## ScInS₂ (space group R3̄m)
PET-MAD-S 1.6+D3(BJ) (machine-learned potential) results
volume per atom: 22 Å³/atom